Simulation summary

YSc6AlN8 (Fm-3m) by DFT (PBE) => crystallographic density Dx 4.471 g/cm^3, mean nearest-neighbor separation 2.225 Å, length of lattice vector a 9.043 Å, avg. distance from Al to its 6 NNs 2.167 Å, avg. distance from Y to its 6 NNs 2.355 Å
beta-Sn3N4 (P63/m), nitrogen-site oxygen (site 2 of 2), 1-in-16 replacement by DFT (PBE) => substitution energy -2.39 eV
monoclinic Bi2Sb6SeSTe10 (Pm) by PET-OMAD-S+D3(BJ) (machine-learned potential) => cell volume per atom 29.0 A^3/atom
orthorhombic Hf3ZrN4 (Pmmm) by r2SCAN meta-GGA => mean density of states in a window of roughly ±0.4 eV centred on EF 0.292 states/eV per atom
GeSb2Te4 (R-3m), Bi substituting for Sb, 1 in 8 by DFT (PBEsol) => substitution energy -0.02 eV
double perovskite Ba2ScNbO6 (Fm-3m), Cl substituting for O, 8.33% Cl by DFT (PBEsol) => average distance from the dopant site to its 2 nearest neighbors 2.388 Å, ΔV_atom/V_atom 5.668 %
monoclinic TaVO5 (P21/m) by MS2 (remark: doubtful: it includes the strain energy of another functional's geometry) => formation enthalpy -2.61 eV per atom
monoclinic RhSi(001) slab (P21/c), 7.7 Å thick film by MS2 => WF 4.66 eV
SnSi4 (C2) by GFN1-xTB (tight binding) => maximum phonon frequency at Γ (simulation cell) 478.7 cm-1
W2STe3 (P3m1), I substituting for S, 1 in 4 by SevenNet-l3i5 (machine-learned potential) (remark: doubtful: it includes the strain energy of another functional's geometry) => substitution energy 0.94 eV
rhombohedral In2PAs(11-20) slab (R3m), 8.6 Å thick film by DFT (PBE) => E_vac − E_CBM 4.07 eV
monoclinic PdCdHgAl (Pm) by DFT (PBEsol) => formation enthalpy -0.26 eV per atom
cubic HfW (Pm-3m) by DFT-LDA (remark: doubtful: it includes the strain energy of another functional's geometry) => formation enthalpy 0.15 eV per atom
monoclinic Mo2AsP3 (Cm) by LAK => mean density of states in a window of roughly ±0.4 eV centred on EF 0.279 states/eV per atom
orthorhombic ScInN2 (Pmn21) by HSEsol => theoretical largest energy gap near the Fermi level 2.447 eV, theoretical energy of the lowest unoccupied state relative to the highest occupied state 2.447 eV
SnGeO4, (010)-oriented slab, roughly 7 angstroms thick, using the ordered phase's crystallographic axes, outermost oxygen atoms replaced by sulfur by DFT (PBEsol) => mean nearest-neighbor separation 1.985 Å, vertical distance between the top and bottom atoms 8.724 Å, minimum distance d_min from a substitution site to any atom in the rest of the slab 2.236 Å